{"formula": "Pb₂SeO₄F₂(110) slab", "sg": "C2/c, #15", "case": "film thickness 8.7 Å", "xc": "TM", "valence band maximum below the vacuum level [eV]": 6.03}
{"formula": "SiSn", "sg": "Pnnm", "case": "(010) surface, 12.7 Å film, hydrogen-capped", "xc": "GGA-PBEsol", "valence band maximum below the vacuum level [eV]": 4.43}
{"formula": "MgCdZn₂Se₄(010) slab", "sg": "Cm, #8", "case": "film thickness 10.3 Å", "xc": "HISS", "valence band maximum below the vacuum level [eV]": 6.72}
{"formula": "Rb2YScS4", "sg": "P-3m1", "case": "(11-20) surface, 7.8 Å film", "xc": "HISS", "valence band maximum below the vacuum level [eV]": 5.34}